Simulation summary

DFT (PBEsol) predicts that GaBiAl2O6 [R3] (1 + 1 superlattice) has a me* of 0.59 m₀.

LMBJ gives ordered Cs0.5K0.5BaSb [P-3m1, trigonal] ((1,1) superlattice) a me* of 0.43 m₀.

TASK gives ordered CsPbAs0.5P0.5 [R3m, rhombohedral] ((1,1) superlattice) a me* of 0.28 m₀.

WC predicts that tetragonal LaVO4 has a me* of 1.12 m₀.